Calculated properties

We ran HSE06 on N_Si + H near the HfO2/Si(001) interface (bottom interface Si(001)/HfO2, no. 2, 8.2 Å on the Si side) (remark: one site in one model; one charge is only metastable; this method missed its lab check) and found that its transition level above valence band of Si (+2/+1) is -0.30 eV.

We ran HSE06 on H interstitial defect in the vicinity of the orthorhombic HfO2(100)/a-Al2O3 interface (amorphous Al2O3 layer, 0.2 Å away from interface 1, bonded to 1 oxygen when the charge is +1 and to 2 aluminum when it is -1) (remark: one site in one model; its depth differs with its charge; this method missed its lab check) and found that its transition level above valence band of orthorhombic HfO2 (+1/-1) is 4.02 eV, its transition level below conduction band of orthorhombic HfO2 (+1/-1) is 2.01 eV, its transition level above valence band of amorphous Al2O3 (+1/-1) is 3.68 eV and its transition level below conduction band of amorphous Al2O3 (+1/-1) is 1.76 eV.